| Crystal | Case | Method | Remark | Binding energy offset of the zinc 2p3/2 photoemission peak from the substrate's own peak [eV] |
|---|---|---|---|---|
| bare, unpassivated amorphous InGaZnO₄ | surface Zn atom (bonded to H and 3 O; 1.4 Å below the adsorbate-free surface's top heavy atom) beside reacted SiH3(NiPr2) (split into C6H16NSi (on Ga and O) and H (on Zn)), areal coverage of 0.86 per square nanometer | HSE06 ΔSCF on r²SCAN+rVV10 geometries | its lab check passed, but had no case like this; one small patch, and a learned potential made the glass; other products may be lower | -0.32 |